Calculated properties

surface step CH₂CC* + O* → CHCC* + OH* on the (101̄5) face of ruthenium; RPBE//rev-vdW-DF2 (remark: not checked against measurements); reaction energy (each species adsorbed separately) 0.57 eV
additional Co atom in porous low-k organosilicate (SiCOH) containing two CH3 groups for every three Si, total charge 0, sample mean over the set of cells; DD-PBE0 on r2SCAN geometries (remark: not checked against measurements; the glass is a bond-switching model; charge or spin leaves the guest in some cells; a saddle is unconfirmed; a lower path may be missing; an electronic state is unsure); barrier to migrate 10 Å from its lowest site 2.72 eV
amorphous SiO2 with one OH group to six Si (modelled as Si36O75H6), reaction Si-O + NH3 → Si-NH2 + H-O of one molecule with one Si-O bond, at one 1.61 Å bond picked as typical, with the attacked Si bonded to 4 O, and the leaving O to 2 Si at an angle of 134° to the bond; r2SCAN+rVV10 (remark: the glass is a bond-switching model); zero-point correction to the energy of the molecule beside the bond before it reacts (relative to the free gas and the empty glass) 0.07 eV; zero-point correction to the reaction energy (from the free gas and the empty glass) 0.07 eV
D022 TiAl₃, r2SCAN lattice parameters and atomic positions; HSE06 + Boltzmann transport with a constant relaxation time (remark: the same calculation in r2SCAN missed its lab check on Hall coefficients for a constant mean free path; a component's sign depends on the scattering that is assumed); ordinary weak-field Hall coefficient at 295 K (negative if electron-like) (field along a) -0.402 ×10⁻¹⁰ m³/C; ordinary weak-field Hall coefficient at 295 K (negative if electron-like) (field along c) 1.63 ×10⁻¹⁰ m³/C; ordinary weak-field Hall coefficient at 295 K (negative if electron-like) (averaged over directions) 0.276 ×10⁻¹⁰ m³/C
gas-phase abstraction Ti(N(CH3)2)4 + OH → Ti(CH3NCH2)(N(CH3)2)3 + H2O; ωB97X-D3(BJ); reaction entropy at 298 K and 1 bar 22.0 J/(mol K); zero-point contribution to the reaction enthalpy -0.9 kJ/mol
C atom adsorbed on the Si-terminated TaSi₂(101̄2) surface; RPBE//rev-vdW-DF2 (remark: the same calculation in rev-vdW-DF2 missed its lab check; the surface itself rearranges); formation energy (against CH4(g) and H2(g)) 2.26 eV
Ge(100)-(2×1):Cl with one Cl on each dimer atom, etch step (*Ge)2(*GeCl)GeCl + Cl2(g) → (*Ge)2GeCl2 + *GeCl2 (Cl2 breaking the Ge-Ge dimer bond), 1.28 nm² supercell; r2SCAN+rVV10 (remark: its electronic state is in doubt); zero-point correction to the activation barrier (from the adsorbed state) -0.03 eV; zero-point correction to the transition-state energy (relative to the separated reactants) -0.02 eV
Co(CO)₃(NO)(ads) → Co(CO)₂(NO)(ads) + CO(ads) on mixed-terminated (Al/Co) CoAl(110); harmonic transition-state theory on RPBE//rev-vdW-DF2; log10 of the forward rate constant in s⁻¹ (200 °C) 11.9; log10 of the forward rate constant in s⁻¹ (300 °C) 11.9; log10 of the forward rate constant in s⁻¹ (400 °C) 12.0; log10 of the backward rate constant in s⁻¹ (300 °C, per site at unit coverages) -4.5; log10 of the reaction probability per collision from the gas (300 °C) 0.0
the gas-phase reaction Co(mmp)3 → Co(mmp)2 + mmp, mmp: 1-methoxy-2-methyl-2-propoxo; a collision-limit estimate on r2SCAN-D4//PBE0-D3(BJ) (remark: not checked against measurements; a ground state's spin is unsure); log10 of an upper bound on the high-pressure rate constant in s⁻¹ (200 °C) -3.2; log10 of an upper bound on the high-pressure rate constant in s⁻¹ (300 °C) 1.1; log10 of an upper bound on the high-pressure rate constant in s⁻¹ (400 °C) 4.0
one Li atom on free-standing monolayer 1H-MoS2 with one S vacancy in the upper face, where it lands from above, in a periodic sheet of 80 atoms; HSE06+rVV10 on r2SCAN+rVV10 geometries; highest filled level relative to the vacuum (on the atom's side) -5.49 eV; lowest empty level relative to the vacuum (on the atom's side) -4.31 eV
CH₃CHC* dissociation to CH₂CHC* + H* at the (111) surface of nickel; r2SCAN+rVV10//rev-vdW-DF2 (remark: the same calculation in rev-vdW-DF2 missed its lab check); activation barrier from the adsorbed reactant 0.84 eV
a-InGaZnO (In:Ga:Zn = 1:1:4), O atom (bonded to 2 In and 2 Zn; 3.07 Å from the defect) at an O vacancy holding two H (charge +2; as one H on metal and a hydroxyl; the missing O was bonded to 2 Ga and 1 Zn; nearest metals Ga at 1.8 Å, Zn at 1.9 Å, Ga at 2.0 Å, Ga at 3.2 Å and Ga at 3.4 Å); r2SCAN meta-GGA (remark: such values missed their lab check; a learned potential made the glass); quadrupole coupling C_Q of ¹⁷O 2.91 MHz; field-gradient asymmetry η 0.89
aqueous conversion of [Au(C2O4)(OH)(H2O)] (square planar, singlet, ligand bound by 2 carboxyl O) to [Au(C2HO4)(OH)2(H2O)] (square planar, singlet, ligand bound by 1 carboxyl O, protonated at carboxyl O), balanced by liquid water; ligand, in any protonation state: oxalate; PBE0-D3(BJ)/SMD//B3LYP-D4 with no outer waters (remark: not checked against measurements); standard Gibbs energy change at 25 °C 20.6 kJ/mol
cubic Al₁₂W in Im3̄, r2SCAN lattice parameters and atomic positions; HSE06 hybrid DFT; mean Fermi velocity 7.02 ×10⁵ m/s
the gas-phase ion-pair formation e⁻ + GaMeI → GaI⁺ + CH3⁻ + e⁻; PBE0-D3(BJ)//ωB97X-D3(BJ) (remark: not checked against measurements); thermochemical threshold energy at 0 K 10.08 eV
cubic AlFe in Pm3̄m, cleavage along the (110) plane, cleaved between atomic layers 2.01 Å apart, each surface terminated by both Fe and Al; r2SCAN meta-GGA (remark: a lower, probably false magnetic state was set aside); rigid separation energy (at a rigid opening of 0.15 Å) 0.168 J/m²; rigid separation energy (at a rigid opening of 0.3 Å) 0.573 J/m²; rigid separation energy (at a rigid opening of 0.45 Å) 1.100 J/m²; rigid separation energy (at a rigid opening of 0.6 Å) 1.671 J/m²; rigid separation energy (at a rigid opening of 0.8 Å) 2.414 J/m²; rigid separation energy (at a rigid opening of 1.05 Å) 3.214 J/m²
fluorinated beta-Ga₂O₃(010), 11.6 F/nm², reaction Ga(NMe2)2* + F* → Ga vacancy + GaF(NMe2)2(g) at a top Ga atom (originally bonded to 3 F and 2 O), 1.37 nm² supercell; r2SCAN+rVV10 (remark: not checked against measurements; a state may be metastable; the surface is metastable, as it has a lower form); desorption energy of the etch product 5.74 eV
amorphous SiO2 with 4.1 OH per nm², reaction PhSH → SPh* + H* (by S-H scission, opening one of the surface's Si-O bonds; PhSH = benzenethiol), 1.45 nm² cell; HSE06-D3(BJ)//r2SCAN+rVV10 (remark: not checked against measurements; one patch of a glass that a learned potential made; the slab has a lower form); reaction energy (from the separated reactants to the adsorbed products) -0.07 eV
diamond cubic Si in Fd-3m, interstitial O, charge 0, C2 symmetry, atom: the defect's O, with 2 Si as neighbours; r2SCAN meta-GGA; single-atom (Einstein) wavenumber (stiffest axis, with all other atoms held) 1046 cm-1; single-atom (Einstein) wavenumber (middle axis, with all other atoms held) 142 cm-1; single-atom (Einstein) wavenumber (softest axis, with all other atoms held) 120 cm-1
Ce-doped polar orthorhombic ZrO₂ (Pca2₁) with Ce on 6.25% of cation sites, (111)-oriented film at 0% biaxial strain, single Zr₃₀Ce₂O₆₄ special quasirandom structure; r2SCAN+rVV10; mean Born effective charge of Ce 5.54 e; mean Born effective charge of Zr 5.41 e; mean Born effective charge of O -2.71 e
(0001)-oriented wurtzite Al₀.₇₅Y₀.₂₅N between short-circuited nitrogen-terminated NbN(111) electrodes, monodomain film with 8 cation planes and abrupt contacts, minority cation ordered in zigzag chains, mismatch taken up by straining the rocksalt NbN, contact at the tail end of P; r2SCAN+rVV10 (remark: not checked against measurements; the electrode is strained by up to 7.4%; an electrode reconstructed; the film reconstructed here); areal density of contacts from the film's Al to the electrode's Nb 16.1 per nm²; shortest length of contacts from the film's Al to the electrode's Nb 2.81 Å; mean length of contacts from the film's Al to the electrode's Nb 3.12 Å; areal density of contacts from the film's Y to the electrode's Nb 21.5 per nm²; shortest length of contacts from the film's Y to the electrode's Nb 3.58 Å; mean length of contacts from the film's Y to the electrode's Nb 3.94 Å
W(110) (clean surface), inhibitor layer of benzaldehyde (bound by benzaldehyde → C7H5O* + ½ H2), surface cell area 1.48 nm²; r2SCAN+rVV10 (remark: this method missed its lab check on layers' densities and losses); reaction energy per added molecule (from 0 to 0.7 per nm²) -4.11 eV; reaction energy per added molecule (from 0.7 to 1.3 per nm²) -4.24 eV; reaction energy per added molecule (from 1.3 to 2 per nm²) -3.46 eV; reaction energy per added molecule (from 2 to 2.7 per nm²) -1.49 eV
amorphous In-Ga-Zn oxide (In:Ga:Zn = 2:2:1), O atom (bonded to 1 In, 1 Ga and 2 Zn; 3.51 Å from the defect) at interstitial H (charge +1; as a hydroxyl; nearest metals Ga at 2.3 Å, Ga at 2.3 Å, Zn at 2.4 Å, Zn at 2.5 Å and In at 2.6 Å); LAK on r2SCAN geometries (remark: such values missed their lab check; a learned potential made the glass; includes a lasting rearrangement of the glass); quadrupole coupling C_Q of ¹⁷O 2.31 MHz
HfO₂ (amorphous, 6.7 surface OH per nm²), O atom (in Cl2HHfO; bonded to H and Hf, and to Hf of the surface; accepting an H bond from O) of the adsorbed product of the step O-HfCl3* + H2O → O-HfCl2(OH)* + HCl (earlier: HfCl4 binds at O-H and loses Cl as HCl), coverage 0.84 × 10¹⁴ cm⁻²; PBEsol ΔSCF on r2SCAN+rVV10 geometries (remark: its lab check passed, but had no case like this; one small patch, and a learned potential made the glass; the product may have lower forms); core-level O 1s binding energy (from the vacuum level of the adsorbate-free surface, calibrated to one measured line) 536.46 eV; core-level O 1s binding-energy shift (relative to the substrate's own line) 1.95 eV